crystal; symmetry; system; method; remark; defect–dislocation binding energy for q = 0, positive for attraction [eV]
GaAs; F-43m; P_As at the As core of the 90° Shockley partial dislocation, Burgers vector 1/6⟨112⟩, line along ⟨110⟩, glide plane (111), core structure: glide set, with the double-period reconstruction, one defect per 16.0 Å of line; dielectric-dependent r2SCAN hybrid on r2SCAN geometries; the same calculation in r2SCAN missed its lab check in Si; 0.16
SiC; P63mc; Ge substituting for Si at the C-core basal-plane 30° Shockley partial, 4H polytype, Burgers vector 1/3⟨1-100⟩, line along ⟨11-20⟩, glide plane (0001), core structure: glide set, with its core atoms paired along the line, one defect per 12.3 Å of line; r2SCAN; this method missed its lab check in Si; 0.26
Si; Fd-3m; oxygen replacing silicon at the Shockley partial of 90° character, Burgers vector 1/6⟨112⟩, line along ⟨110⟩, glide plane (111), core structure: glide set, with the single-period reconstruction, one defect per 15.4 Å of line; dielectric-dependent r2SCAN hybrid on r2SCAN geometries; the same calculation in r2SCAN missed its lab check; 2.64
GaSb; F-43m; P on Sb's site at the Ga core of the 90° Shockley partial, Burgers vector 1/6⟨112⟩, line along ⟨110⟩, glide plane (111), core structure: glide set, with the double-period reconstruction, one defect per 17.3 Å of line; HSE06 on r2SCAN geometries; "the same calculation in r2SCAN missed its lab check in Si; an electronic state is unsure"; 0.27